DFT results

| Compound | Symmetry | System | Method | Result |
|---|---|---|---|---|
| BiAlSb<sub>2</sub>Te<sub>6</sub> | R3m, No. 160 | +1.6% biaxial strain in the (0001) plane | r²SCAN+D3(BJ) | energy relative to the unstrained cell 3.748 meV/atom; mean in-plane stress, positive in tension 1.177 GPa |
| Y<sub>2</sub>LuScO<sub>6</sub> | P-6m2, No. 187 | - | PBEsol | formation energy -3.61 eV/atom |
| CdZnSe2 | R3m | - | Stillinger-Weber (force field) | volume 25.1 Å³/atom |
| ZrIr4Ga | F-43m | - | AM05 | volume 16.1 Å³/atom |